[DFT-r2SCAN] O₉Sr₃Ti₂Zr (space group Cmmm), -0.75% biaxial strain in the (001) plane (remark: doubtful): orientationally averaged effective hole mass (harmonic average) = 1.274 mₑ